Relaxed structures from a DFT study of B at the coincidence interface of Cu(111) with N-terminated WC-type TaN(0001)

They can include metastable forms and reference structures, such as a clean host or a free molecule. Learned potentials proposed many of the starting structures, and made any amorphous part.

A periodic cell (BCu83N36Ta27), relaxed in r2SCAN with the first 30 atoms held:
147
Lattice="7.5849 4.3791 0 -7.5849 4.3791 0 0 0 23.9352" pbc="T T T"
Ta 0.839 1.458 19.832
Ta -1.682 2.921 19.832
Ta 3.375 2.921 19.832
Ta -4.218 4.385 19.832
Ta 0.839 4.386 19.832
Ta 5.896 4.386 19.832
Ta -1.69 5.837 19.832
Ta 3.367 5.837 19.832
Ta 0.846 7.3 19.832
N -3.373 2.922 20.979
N 1.684 2.921 20.979
N -0.844 7.301 20.979
N -0.844 1.462 21.097
N -5.901 4.381 21.088
N -0.844 4.381 21.088
N 4.212 4.381 21.088
N -3.372 5.841 21.097
N 1.684 5.841 21.097
Cu 0.449 0.778 22.65
Cu -0.899 2.923 22.65
Cu 4.158 2.923 22.65
Cu -4.611 5.063 22.65
Cu 0.446 5.063 22.65
Cu 5.502 5.063 22.65
Cu -2.079 5.157 22.65
Cu 2.977 5.157 22.65
Cu 1.63 7.302 22.65
Cu -3.373 2.922 22.855
Cu 1.684 2.921 22.855
Cu -0.844 7.301 22.855
Cu -2.107 2.17 0.842
Cu 0.396 2.2 0.848
Cu 2.948 2.171 0.845
Cu -5.906 4.384 0.778
Cu -3.362 4.396 0.842
Cu -0.848 4.381 0.778
Cu 1.692 4.397 0.844
Cu 4.204 4.38 0.776
Cu 6.751 4.399 0.841
Cu -2.135 6.575 0.839
Cu 0.419 6.553 0.843
Cu 2.92 6.578 0.84
Cu -0.85 1.468 2.911
Cu 1.673 1.461 2.903
Cu -4.649 3.662 2.886
Cu -2.105 3.65 2.89
Cu 0.411 3.66 2.903
Cu 2.938 3.652 2.893
Cu 5.462 3.658 2.881
Cu -3.381 5.841 2.904
Cu -0.855 5.836 2.885
Cu 1.671 5.849 2.904
Cu 4.197 5.836 2.882
Cu 0.417 8.043 2.891
Cu -3.384 2.928 4.944
Cu 4.195 2.92 4.946
Cu 2.924 5.115 4.947
Cu 5.461 5.117 4.936
Cu -0.853 7.305 4.943
Cu 0.41 0.751 4.981
Cu -0.842 2.924 4.98
Cu 1.661 2.921 5.001
Cu -4.639 5.116 4.964
Cu -2.115 5.111 4.952
Cu 0.411 5.129 4.965
Cu 1.673 7.315 4.955
Cu -2.128 2.188 6.992
Cu 2.947 2.197 7.036
Cu -5.902 4.398 7.01
Cu -3.365 4.384 7.04
Cu -0.843 4.398 7.005
Cu 1.661 4.401 7.037
Cu 4.189 4.386 6.971
Cu 6.697 4.39 6.988
Cu -2.116 6.562 7.003
Cu 0.419 6.617 7.049
Cu 2.931 6.583 7.011
Cu 0.34 2.153 7.167
Cu 5.448 3.633 9.005
Cu 4.225 5.856 9.012
Cu 1.749 1.501 9.104
Cu -2.008 3.575 9.063
Cu -4.645 3.681 9.073
Cu 0.432 3.676 9.105
Cu 2.982 3.717 9.061
Cu -3.324 5.831 9.138
Cu -0.798 5.855 9.071
Cu 1.689 5.911 9.138
Cu 0.335 8.284 9.08
B -0.373 1.731 9.486
Cu 5.732 5.218 10.824
Cu -3.322 2.962 10.982
Cu 1.779 2.993 11.012
Cu -0.807 7.349 10.983
Cu 0.547 0.853 11.233
Cu -0.818 2.988 11.205
Cu 4.263 3.028 11.191
Cu -4.52 5.121 11.205
Cu 0.525 5.133 11.205
Cu -2.026 5.206 11.191
Cu 3.081 5.214 11.193
Cu 1.678 7.354 11.181
N -0.838 4.386 12.748
N -0.835 1.456 12.756
N -5.896 4.389 12.751
N 4.198 4.379 12.759
N -3.363 5.84 12.762
N 1.692 5.844 12.759
N -3.374 2.921 12.859
N 1.685 2.92 12.876
N -0.841 7.299 12.859
Ta 0.841 1.459 14.024
Ta -1.678 2.921 14.006
Ta 3.38 2.919 14.013
Ta -4.213 4.384 14.013
Ta 0.843 4.386 14.018
Ta 5.894 4.388 13.99
Ta -1.683 5.835 14.018
Ta 3.373 5.837 14.007
Ta 0.848 7.3 14.01
N -0.843 1.461 15.5
N -3.368 2.921 15.506
N 1.687 2.923 15.512
N -5.897 4.381 15.501
N -0.842 4.38 15.501
N 4.216 4.38 15.5
N -3.369 5.84 15.504
N 1.687 5.841 15.503
N -0.841 7.3 15.505
Ta 0.843 1.462 16.924
Ta -1.685 2.921 16.92
Ta 3.372 2.921 16.923
Ta -4.213 4.38 16.922
Ta 0.843 4.381 16.924
Ta 5.9 4.38 16.917
Ta -1.685 5.841 16.922
Ta 3.372 5.841 16.921
Ta 0.843 7.3 16.921
N -0.844 1.461 18.342
N -3.372 2.921 18.336
N 1.686 2.921 18.338
N -5.899 4.381 18.342
N -0.843 4.381 18.342
N 4.214 4.381 18.341
N -3.372 5.841 18.343
N 1.686 5.841 18.343
N -0.843 7.301 18.336

A slab (BCu84N36Ta27), relaxed in r2SCAN with the first 30 atoms held:
148
Lattice="7.5849 4.3791 0 -7.5849 4.3791 0 0 0 35.15" pbc="T T F"
Ta 0.838 1.462 13.418
Ta -1.683 2.925 13.418
Ta 3.374 2.925 13.418
Ta -4.218 4.389 13.418
Ta 0.839 4.39 13.418
Ta 5.895 4.39 13.418
Ta -1.69 5.841 13.418
Ta 3.366 5.841 13.418
Ta 0.846 7.304 13.418
N -3.373 2.926 14.565
N 1.684 2.925 14.565
N -0.845 7.305 14.565
N -0.845 1.466 14.683
N -5.901 4.385 14.675
N -0.845 4.385 14.675
N 4.212 4.385 14.675
N -3.373 5.845 14.683
N 1.684 5.845 14.683
Cu 0.448 0.782 16.236
Cu -0.899 2.927 16.236
Cu 4.157 2.927 16.236
Cu -4.612 5.067 16.236
Cu 0.445 5.067 16.236
Cu 5.502 5.067 16.236
Cu -2.08 5.161 16.236
Cu 2.977 5.161 16.236
Cu 1.629 7.306 16.236
Cu -3.373 2.926 16.441
Cu 1.684 2.925 16.441
Cu -0.845 7.305 16.441
B -0.003 0.008 5.983
N -0.723 1.254 6.345
N -6.149 4.386 6.344
N -0.722 7.52 6.345
N -3.389 2.901 6.464
N 1.669 2.904 6.5
N -0.817 4.387 6.464
N 4.238 4.387 6.499
N -3.39 5.873 6.463
N 1.669 5.869 6.5
Ta -1.688 2.926 7.531
Ta 3.372 2.92 7.519
Ta -4.213 4.385 7.53
Ta 0.834 4.386 7.519
Ta -1.689 5.843 7.53
Ta 3.372 5.85 7.519
Ta 0.882 1.538 7.631
Ta 5.814 4.386 7.631
Ta 0.882 7.234 7.631
N -0.852 1.479 9.082
N -3.365 2.94 9.094
N 1.686 2.929 9.131
N -5.886 4.385 9.081
N -0.862 4.385 9.094
N 4.208 4.385 9.131
N -3.365 5.83 9.094
N 1.685 5.842 9.131
N -0.852 7.291 9.082
Ta 0.84 1.465 10.515
Ta -1.69 2.929 10.499
Ta 3.37 2.923 10.512
Ta -4.212 4.385 10.498
Ta 0.838 4.385 10.512
Ta 5.899 4.385 10.515
Ta -1.689 5.842 10.498
Ta 3.371 5.848 10.512
Ta 0.84 7.306 10.514
N -0.846 1.467 11.933
N -3.373 2.927 11.922
N 1.684 2.926 11.925
N -5.9 4.385 11.932
N -0.846 4.385 11.927
N 4.211 4.385 11.93
N -3.373 5.844 11.928
N 1.684 5.844 11.931
N -0.845 7.304 11.927
Cu -5.902 4.384 18.298
Cu -0.846 4.384 18.298
Cu 4.211 4.384 18.298
Cu -2.103 2.175 18.366
Cu 0.398 2.2 18.365
Cu 2.953 2.175 18.366
Cu -3.359 4.401 18.366
Cu 1.698 4.401 18.365
Cu 6.755 4.401 18.366
Cu -2.131 6.579 18.365
Cu 0.425 6.554 18.366
Cu 2.926 6.579 18.365
Cu -0.846 1.466 20.435
Cu 1.679 1.458 20.412
Cu -4.642 3.66 20.412
Cu -2.103 3.656 20.412
Cu 0.414 3.66 20.411
Cu 2.954 3.656 20.412
Cu 5.471 3.66 20.411
Cu -3.374 5.845 20.435
Cu -0.849 5.837 20.412
Cu 1.682 5.845 20.435
Cu 4.208 5.837 20.412
Cu 0.426 8.035 20.411
Cu 0.42 0.735 22.487
Cu -3.372 2.925 22.474
Cu -0.844 2.928 22.487
Cu 1.684 2.925 22.474
Cu 4.212 2.927 22.487
Cu -4.639 5.114 22.487
Cu -2.108 5.114 22.487
Cu 0.418 5.114 22.487
Cu 2.949 5.114 22.487
Cu 5.475 5.114 22.487
Cu -0.844 7.304 22.474
Cu 1.684 7.307 22.487
Cu -2.109 2.196 24.549
Cu 0.421 2.196 24.549
Cu 2.948 2.196 24.549
Cu -3.373 4.384 24.549
Cu 1.684 4.384 24.549
Cu 6.741 4.384 24.549
Cu -2.107 6.576 24.549
Cu 0.419 6.575 24.549
Cu 2.949 6.576 24.549
Cu -5.901 4.385 24.551
Cu -0.844 4.385 24.551
Cu 4.212 4.385 24.551
Cu -0.842 1.467 26.608
Cu 1.686 1.467 26.61
Cu -4.635 3.657 26.61
Cu -2.106 3.657 26.61
Cu 0.422 3.657 26.61
Cu 2.95 3.657 26.61
Cu 5.479 3.657 26.61
Cu -3.37 5.846 26.608
Cu -0.842 5.846 26.61
Cu 1.686 5.846 26.608
Cu 4.214 5.846 26.61
Cu 0.422 8.036 26.61
Cu 0.421 0.737 28.651
Cu -3.371 2.926 28.651
Cu -0.843 2.926 28.651
Cu 1.685 2.926 28.651
Cu 4.213 2.926 28.651
Cu -4.636 5.116 28.651
Cu -2.107 5.116 28.651
Cu 0.421 5.116 28.651
Cu 2.949 5.116 28.651
Cu 5.477 5.116 28.651
Cu -0.843 7.305 28.651
Cu 1.685 7.306 28.651

A slab (BCu83N36Ta27), relaxed in r2SCAN with the first 30 atoms held:
147
Lattice="7.5849 4.3791 0 -7.5849 4.3791 0 0 0 35.15" pbc="T T F"
Ta 0.838 1.462 13.418
Ta -1.683 2.925 13.418
Ta 3.374 2.925 13.418
Ta -4.218 4.389 13.418
Ta 0.839 4.39 13.418
Ta 5.895 4.39 13.418
Ta -1.69 5.841 13.418
Ta 3.366 5.841 13.418
Ta 0.846 7.304 13.418
N -3.373 2.926 14.565
N 1.684 2.925 14.565
N -0.845 7.305 14.565
N -0.845 1.466 14.683
N -5.901 4.385 14.675
N -0.845 4.385 14.675
N 4.212 4.385 14.675
N -3.373 5.845 14.683
N 1.684 5.845 14.683
Cu 0.448 0.782 16.236
Cu -0.899 2.927 16.236
Cu 4.157 2.927 16.236
Cu -4.612 5.067 16.236
Cu 0.445 5.067 16.236
Cu 5.502 5.067 16.236
Cu -2.08 5.161 16.236
Cu 2.977 5.161 16.236
Cu 1.629 7.306 16.236
Cu -3.373 2.926 16.441
Cu 1.684 2.925 16.441
Cu -0.845 7.305 16.441
N -0.843 1.464 6.496
N -3.372 2.924 6.497
N 1.685 2.924 6.497
N -5.9 4.383 6.496
N -0.844 4.383 6.496
N 4.213 4.383 6.496
N -3.372 5.843 6.496
N 1.685 5.843 6.496
N -0.844 7.303 6.497
Ta 0.841 1.467 7.54
Ta -1.688 2.927 7.54
Ta 3.369 2.926 7.54
Ta -4.216 4.386 7.54
Ta 0.84 4.386 7.54
Ta 5.897 4.386 7.54
Ta -1.688 5.846 7.54
Ta 3.369 5.846 7.54
Ta 0.841 7.306 7.54
N -0.845 1.466 9.104
N -3.373 2.926 9.104
N 1.683 2.926 9.104
N -5.901 4.386 9.104
N -0.845 4.386 9.104
N 4.212 4.386 9.104
N -3.373 5.845 9.104
N 1.683 5.845 9.104
N -0.845 7.305 9.104
Ta 0.841 1.466 10.51
Ta -1.688 2.925 10.51
Ta 3.369 2.925 10.51
Ta -4.216 4.385 10.51
Ta 0.841 4.385 10.51
Ta 5.898 4.385 10.51
Ta -1.687 5.845 10.51
Ta 3.369 5.845 10.51
Ta 0.841 7.305 10.51
N -0.845 1.466 11.931
N -3.373 2.925 11.925
N 1.684 2.925 11.926
N -5.901 4.385 11.931
N -0.844 4.385 11.931
N 4.212 4.385 11.931
N -3.373 5.845 11.932
N 1.684 5.845 11.931
N -0.845 7.305 11.925
Cu -5.9 4.383 18.299
Cu -0.846 4.383 18.299
Cu 4.212 4.384 18.298
Cu -2.103 2.174 18.367
Cu 0.398 2.2 18.365
Cu 2.954 2.175 18.367
Cu -3.36 4.4 18.366
Cu 1.698 4.401 18.365
Cu 6.757 4.399 18.366
Cu -2.13 6.579 18.365
Cu 0.425 6.554 18.366
Cu 2.928 6.578 18.368
Cu -0.843 1.464 20.434
Cu 1.681 1.457 20.409
Cu -4.641 3.656 20.416
Cu -2.105 3.654 20.412
Cu 0.413 3.661 20.409
Cu 2.956 3.659 20.409
Cu 5.475 3.661 20.41
Cu -3.373 5.845 20.434
Cu -0.849 5.836 20.41
Cu 1.683 5.844 20.438
Cu 4.21 5.836 20.415
Cu 0.431 8.032 20.412
Cu 0.428 0.733 22.486
Cu -3.371 2.92 22.486
Cu -0.846 2.927 22.481
Cu 1.685 2.931 22.463
Cu 4.22 2.933 22.477
Cu -4.635 5.111 22.481
Cu -2.108 5.112 22.486
Cu 0.416 5.115 22.488
Cu 2.953 5.119 22.496
Cu 5.484 5.115 22.488
Cu -0.835 7.305 22.47
Cu 1.691 7.301 22.499
Cu 0.415 2.196 24.535
Cu 2.946 2.203 24.511
Cu 1.677 4.39 24.547
Cu 4.218 4.39 24.549
Cu -2.103 6.575 24.536
Cu -2.108 2.187 24.557
Cu -5.896 4.372 24.556
Cu -3.378 4.373 24.554
Cu -0.852 4.379 24.553
Cu 6.747 4.378 24.551
Cu 0.417 6.565 24.558
Cu 2.948 6.586 24.597
Cu -0.821 1.441 26.617
Cu 1.696 1.475 26.559
Cu -2.102 3.623 26.608
Cu 0.424 3.645 26.612
Cu 5.475 3.646 26.613
Cu 2.95 3.676 26.576
Cu -0.865 5.821 26.618
Cu 1.685 5.85 26.631
Cu 4.213 5.849 26.632
Cu -3.381 5.853 26.559
Cu 0.418 8.003 26.609
Cu -4.633 3.738 26.754
B -4.638 5.449 28.251
Cu 0.587 0.689 28.619
Cu 4.173 2.848 28.639
Cu -0.834 2.892 28.647
Cu 1.729 2.85 28.639
Cu -2.269 5.065 28.619
Cu -0.847 7.271 28.646
Cu -3.368 2.859 28.683
Cu 0.389 5.071 28.654
Cu 2.952 5.065 28.66
Cu 5.511 5.069 28.654
Cu 1.69 7.239 28.683

A slab (BCu83N36Ta27), relaxed in r2SCAN with the first 30 atoms held:
147
Lattice="7.5849 4.3791 0 -7.5849 4.3791 0 0 0 35.15" pbc="T T F"
Ta 0.838 1.462 13.418
Ta -1.683 2.925 13.418
Ta 3.374 2.925 13.418
Ta -4.218 4.389 13.418
Ta 0.839 4.39 13.418
Ta 5.895 4.39 13.418
Ta -1.69 5.841 13.418
Ta 3.366 5.841 13.418
Ta 0.846 7.304 13.418
N -3.373 2.926 14.565
N 1.684 2.925 14.565
N -0.845 7.305 14.565
N -0.845 1.466 14.683
N -5.901 4.385 14.675
N -0.845 4.385 14.675
N 4.212 4.385 14.675
N -3.373 5.845 14.683
N 1.684 5.845 14.683
Cu 0.448 0.782 16.236
Cu -0.899 2.927 16.236
Cu 4.157 2.927 16.236
Cu -4.612 5.067 16.236
Cu 0.445 5.067 16.236
Cu 5.502 5.067 16.236
Cu -2.08 5.161 16.236
Cu 2.977 5.161 16.236
Cu 1.629 7.306 16.236
Cu -3.373 2.926 16.441
Cu 1.684 2.925 16.441
Cu -0.845 7.305 16.441
B 2.525 1.468 5.983
N 1.806 2.714 6.345
N -5.779 4.6 6.344
N -3.621 5.846 6.344
N -0.819 1.468 6.5
N -3.387 2.95 6.5
N -0.861 4.362 6.464
N 4.197 4.364 6.5
N 1.712 5.847 6.464
N -0.862 7.334 6.463
Ta -1.685 2.931 7.519
Ta 0.841 4.386 7.531
Ta 5.9 4.38 7.519
Ta -1.685 5.845 7.53
Ta 3.363 5.846 7.519
Ta 0.839 7.302 7.53
Ta 0.757 1.466 7.631
Ta 3.411 2.998 7.631
Ta -4.175 4.315 7.631
N -0.848 1.466 9.131
N -3.371 2.922 9.131
N 1.676 2.939 9.082
N -5.909 4.372 9.082
N -0.836 4.4 9.094
N 4.214 4.388 9.131
N -3.358 5.845 9.082
N 1.667 5.845 9.094
N -0.836 7.29 9.094
Ta 0.842 1.466 10.515
Ta -1.687 2.928 10.512
Ta 3.368 2.924 10.515
Ta -4.217 4.387 10.514
Ta 0.839 4.389 10.499
Ta 5.899 4.383 10.512
Ta -1.684 5.845 10.498
Ta 3.366 5.845 10.512
Ta 0.838 7.301 10.498
N -0.846 1.466 11.931
N -3.373 2.925 11.925
N 1.683 2.927 11.927
N -5.902 4.384 11.932
N -0.844 4.386 11.927
N 4.212 4.386 11.93
N -3.372 5.845 11.933
N 1.683 5.845 11.928
N -0.844 7.304 11.922
Cu -5.903 4.385 18.299
Cu -0.846 4.384 18.298
Cu 4.21 4.385 18.298
Cu -2.103 2.175 18.365
Cu 0.398 2.2 18.366
Cu 2.953 2.175 18.366
Cu -3.36 4.401 18.366
Cu 1.698 4.401 18.364
Cu 6.754 4.4 18.365
Cu -2.131 6.579 18.366
Cu 0.424 6.554 18.366
Cu 2.926 6.58 18.365
Cu -0.846 1.465 20.434
Cu 1.68 1.458 20.414
Cu -4.643 3.662 20.414
Cu -2.103 3.656 20.412
Cu 0.415 3.66 20.411
Cu 2.953 3.657 20.412
Cu 5.469 3.661 20.411
Cu -3.376 5.845 20.438
Cu -0.85 5.836 20.411
Cu 1.681 5.846 20.434
Cu 4.208 5.839 20.411
Cu 0.424 8.035 20.411
Cu 0.421 0.734 22.488
Cu -3.373 2.928 22.476
Cu -0.842 2.927 22.483
Cu 1.685 2.926 22.476
Cu 4.209 2.928 22.488
Cu -4.64 5.115 22.494
Cu -2.11 5.114 22.488
Cu 0.417 5.115 22.484
Cu 2.948 5.118 22.483
Cu 5.473 5.115 22.484
Cu -0.848 7.304 22.471
Cu 1.682 7.31 22.488
Cu -2.106 2.199 24.544
Cu 0.428 2.194 24.548
Cu -0.843 4.383 24.546
Cu 1.687 4.388 24.544
Cu 4.209 4.39 24.546
Cu 6.74 4.383 24.544
Cu -2.114 6.574 24.548
Cu 0.416 6.579 24.543
Cu 2.949 6.586 24.548
Cu 2.947 2.196 24.559
Cu -5.898 4.389 24.561
Cu -3.374 4.387 24.559
Cu -0.841 1.469 26.594
Cu 1.705 1.456 26.646
Cu 2.947 3.648 26.606
Cu -4.636 3.682 26.646
Cu -2.117 3.662 26.606
Cu 0.42 3.654 26.597
Cu 5.476 3.655 26.595
Cu -3.392 5.836 26.642
Cu -0.847 5.848 26.595
Cu 1.686 5.85 26.594
Cu 4.209 5.849 26.596
Cu 0.429 8.042 26.605
Cu 0.394 0.736 28.616
Cu -3.361 2.907 28.619
Cu -0.843 2.926 28.645
Cu 1.672 2.949 28.619
Cu 4.221 2.949 28.616
Cu -2.086 5.115 28.615
Cu 2.946 5.12 28.645
Cu -0.849 7.305 28.642
Cu 1.669 7.286 28.616
Cu 0.418 5.116 28.651
Cu 5.474 5.117 28.651

A slab (BCu83N36Ta27), relaxed in r2SCAN with the first 30 atoms held:
147
Lattice="7.5849 4.3791 0 -7.5849 4.3791 0 0 0 35.15" pbc="T T F"
Ta 0.838 1.462 13.418
Ta -1.683 2.925 13.418
Ta 3.374 2.925 13.418
Ta -4.218 4.389 13.418
Ta 0.839 4.39 13.418
Ta 5.895 4.39 13.418
Ta -1.69 5.841 13.418
Ta 3.366 5.841 13.418
Ta 0.846 7.304 13.418
N -3.373 2.926 14.565
N 1.684 2.925 14.565
N -0.845 7.305 14.565
N -0.845 1.466 14.683
N -5.901 4.385 14.675
N -0.845 4.385 14.675
N 4.212 4.385 14.675
N -3.373 5.845 14.683
N 1.684 5.845 14.683
Cu 0.448 0.782 16.236
Cu -0.899 2.927 16.236
Cu 4.157 2.927 16.236
Cu -4.612 5.067 16.236
Cu 0.445 5.067 16.236
Cu 5.502 5.067 16.236
Cu -2.08 5.161 16.236
Cu 2.977 5.161 16.236
Cu 1.629 7.306 16.236
Cu -3.373 2.926 16.441
Cu 1.684 2.925 16.441
Cu -0.845 7.305 16.441
N -0.843 1.464 6.495
N -3.372 2.923 6.496
N 1.685 2.924 6.496
N -5.9 4.383 6.495
N -0.844 4.383 6.495
N 4.213 4.383 6.495
N -3.372 5.843 6.495
N 1.685 5.843 6.495
N -0.844 7.303 6.496
Ta 0.84 1.467 7.539
Ta -1.688 2.926 7.539
Ta 3.369 2.926 7.539
Ta -4.216 4.386 7.539
Ta 0.84 4.386 7.539
Ta 5.897 4.386 7.539
Ta -1.688 5.846 7.539
Ta 3.369 5.846 7.539
Ta 0.84 7.305 7.539
N -0.845 1.466 9.103
N -3.373 2.926 9.104
N 1.683 2.926 9.104
N -5.902 4.386 9.103
N -0.845 4.386 9.103
N 4.212 4.386 9.103
N -3.373 5.845 9.103
N 1.683 5.845 9.103
N -0.845 7.305 9.104
Ta 0.841 1.466 10.509
Ta -1.688 2.925 10.509
Ta 3.369 2.925 10.509
Ta -4.216 4.385 10.509
Ta 0.841 4.385 10.509
Ta 5.897 4.385 10.509
Ta -1.687 5.845 10.509
Ta 3.369 5.845 10.509
Ta 0.841 7.305 10.509
N -0.845 1.466 11.931
N -3.373 2.925 11.925
N 1.684 2.925 11.925
N -5.901 4.385 11.93
N -0.844 4.385 11.93
N 4.212 4.385 11.93
N -3.373 5.845 11.931
N 1.684 5.845 11.931
N -0.845 7.305 11.925
Cu -5.901 4.385 18.298
Cu -0.846 4.385 18.301
Cu 4.211 4.385 18.298
Cu -2.104 2.175 18.366
Cu 0.398 2.202 18.367
Cu 2.954 2.175 18.367
Cu -3.358 4.401 18.366
Cu 1.696 4.4 18.366
Cu 6.755 4.404 18.366
Cu -2.13 6.579 18.365
Cu 0.425 6.554 18.367
Cu 2.924 6.579 18.366
Cu -0.845 1.472 20.436
Cu 1.68 1.458 20.41
Cu -4.642 3.658 20.41
Cu -2.103 3.656 20.415
Cu 0.412 3.663 20.416
Cu 2.955 3.657 20.41
Cu 5.473 3.663 20.41
Cu -3.371 5.844 20.433
Cu -0.849 5.839 20.415
Cu 1.679 5.843 20.436
Cu 4.207 5.837 20.41
Cu 0.426 8.038 20.41
Cu 0.423 0.743 22.486
Cu -3.372 2.923 22.475
Cu -0.846 2.936 22.499
Cu 1.684 2.93 22.468
Cu 4.221 2.931 22.477
Cu -4.634 5.111 22.477
Cu -2.102 5.115 22.495
Cu 0.414 5.118 22.499
Cu 2.947 5.115 22.486
Cu 5.479 5.122 22.482
Cu -0.838 7.312 22.475
Cu 1.683 7.306 22.482
Cu 2.953 2.192 24.511
Cu -5.904 4.381 24.539
Cu -3.371 4.376 24.546
Cu 4.214 4.39 24.537
Cu -2.1 6.578 24.546
Cu -2.119 2.199 24.556
Cu 0.413 2.207 24.554
Cu -0.835 4.379 24.599
Cu 1.671 4.385 24.554
Cu 6.738 4.393 24.55
Cu 0.412 6.582 24.557
Cu 2.94 6.573 24.55
Cu -0.872 1.48 26.607
Cu 1.699 1.473 26.561
Cu 2.951 3.645 26.559
Cu -4.643 3.664 26.613
Cu -2.103 3.655 26.632
Cu 5.468 3.659 26.612
Cu -3.354 5.836 26.574
Cu -0.841 5.844 26.631
Cu 4.181 5.84 26.618
Cu 1.659 5.867 26.607
Cu 0.41 8.068 26.618
Cu 0.494 3.617 26.756
B 1.979 2.758 28.251
Cu 0.462 0.905 28.619
Cu 4.125 2.931 28.638
Cu 2.823 5 28.619
Cu 5.445 5.13 28.646
Cu -4.679 5.191 28.64
Cu 1.659 7.33 28.647
Cu -3.427 2.922 28.654
Cu -0.901 2.963 28.682
Cu -2.151 5.144 28.659
Cu 0.361 5.154 28.683
Cu -0.867 7.359 28.654

A slab (BCu84N36Ta27), relaxed in r2SCAN with the first 30 atoms held:
148
Lattice="7.5849 4.3791 0 -7.5849 4.3791 0 0 0 35.15" pbc="T T F"
Ta 0.838 1.462 13.418
Ta -1.683 2.925 13.418
Ta 3.374 2.925 13.418
Ta -4.218 4.389 13.418
Ta 0.839 4.39 13.418
Ta 5.895 4.39 13.418
Ta -1.69 5.841 13.418
Ta 3.366 5.841 13.418
Ta 0.846 7.304 13.418
N -3.373 2.926 14.565
N 1.684 2.925 14.565
N -0.845 7.305 14.565
N -0.845 1.466 14.683
N -5.901 4.385 14.675
N -0.845 4.385 14.675
N 4.212 4.385 14.675
N -3.373 5.845 14.683
N 1.684 5.845 14.683
Cu 0.448 0.782 16.236
Cu -0.899 2.927 16.236
Cu 4.157 2.927 16.236
Cu -4.612 5.067 16.236
Cu 0.445 5.067 16.236
Cu 5.502 5.067 16.236
Cu -2.08 5.161 16.236
Cu 2.977 5.161 16.236
Cu 1.629 7.306 16.236
Cu -3.373 2.926 16.441
Cu 1.684 2.925 16.441
Cu -0.845 7.305 16.441
N -0.844 1.464 6.495
N -3.372 2.924 6.496
N 1.685 2.924 6.495
N -5.9 4.383 6.495
N -0.843 4.383 6.495
N 4.213 4.383 6.495
N -3.372 5.843 6.495
N 1.685 5.843 6.495
N -0.844 7.303 6.495
Ta 0.84 1.467 7.539
Ta -1.688 2.926 7.539
Ta 3.369 2.926 7.539
Ta -4.216 4.386 7.539
Ta 0.84 4.386 7.539
Ta 5.897 4.386 7.539
Ta -1.688 5.846 7.539
Ta 3.369 5.846 7.539
Ta 0.84 7.305 7.539
N -0.845 1.466 9.103
N -3.373 2.926 9.103
N 1.683 2.926 9.104
N -5.901 4.386 9.103
N -0.845 4.386 9.103
N 4.212 4.386 9.103
N -3.373 5.845 9.103
N 1.683 5.845 9.103
N -0.845 7.305 9.103
Ta 0.841 1.466 10.509
Ta -1.688 2.925 10.509
Ta 3.369 2.925 10.509
Ta -4.216 4.385 10.509
Ta 0.841 4.385 10.509
Ta 5.898 4.385 10.509
Ta -1.687 5.845 10.509
Ta 3.369 5.845 10.509
Ta 0.841 7.305 10.509
N -0.845 1.466 11.931
N -3.373 2.925 11.925
N 1.684 2.925 11.925
N -5.901 4.385 11.93
N -0.845 4.385 11.93
N 4.212 4.385 11.93
N -3.373 5.845 11.931
N 1.684 5.845 11.931
N -0.845 7.305 11.925
Cu -5.902 4.386 18.298
Cu -0.843 4.386 18.298
Cu 4.212 4.383 18.299
Cu -2.102 2.173 18.365
Cu 0.398 2.201 18.37
Cu 2.954 2.174 18.366
Cu -3.356 4.4 18.365
Cu 1.698 4.4 18.367
Cu 6.755 4.402 18.367
Cu -2.128 6.58 18.366
Cu 0.427 6.556 18.366
Cu 2.928 6.577 18.364
Cu -0.848 1.467 20.443
Cu 1.678 1.459 20.415
Cu -4.64 3.659 20.403
Cu -2.095 3.655 20.407
Cu 0.415 3.662 20.42
Cu 2.952 3.651 20.412
Cu 5.474 3.659 20.414
Cu -3.371 5.844 20.43
Cu -0.84 5.841 20.411
Cu 1.685 5.844 20.435
Cu 4.21 5.831 20.409
Cu 0.427 8.04 20.413
Cu 0.419 0.745 22.498
Cu -3.363 2.918 22.454
Cu -0.838 2.929 22.507
Cu 1.681 2.925 22.487
Cu 4.216 2.924 22.484
Cu -4.636 5.116 22.473
Cu -2.093 5.118 22.471
Cu 0.426 5.12 22.498
Cu 2.951 5.104 22.482
Cu 5.475 5.112 22.498
Cu -0.834 7.313 22.479
Cu 1.689 7.311 22.478
Cu 2.939 2.192 24.549
Cu -5.91 4.393 24.538
Cu -3.358 4.378 24.491
Cu -2.098 6.578 24.538
Cu 2.95 6.556 24.517
Cu -2.109 2.192 24.563
Cu 0.431 2.191 24.604
Cu -0.84 4.39 24.564
Cu 1.679 4.383 24.563
Cu 4.207 4.371 24.559
Cu 6.736 4.39 24.567
Cu 0.426 6.584 24.56
Cu -4.621 3.627 26.502
Cu -0.835 1.472 26.647
Cu 5.459 3.645 26.627
Cu -2.102 3.66 26.61
Cu 0.425 3.661 26.641
Cu 2.927 3.659 26.62
Cu -3.359 5.846 26.554
Cu 4.214 5.831 26.612
Cu -0.839 5.858 26.623
Cu 1.686 5.873 26.625
Cu 0.41 8.061 26.624
Cu 1.751 1.429 26.744
B -4.09 4.716 28.134
Cu 1.773 7.508 28.644
Cu 0.34 0.8 28.741
Cu -3.34 2.896 28.689
Cu 4.126 2.87 28.667
Cu -0.859 2.967 28.681
Cu 1.614 3.029 28.724
Cu -2.127 5.141 28.693
Cu 2.937 5.143 28.658
Cu 5.442 5.089 28.668
Cu 0.422 5.205 28.666
Cu -0.841 7.334 28.66
Cu -4.979 5.413 29.666
